DFT results

When ordered Mg0.25Hg0.5Zn0.25Te (No. 25) is calculated with r2SCAN0, the volume is 32.7 Å³/atom.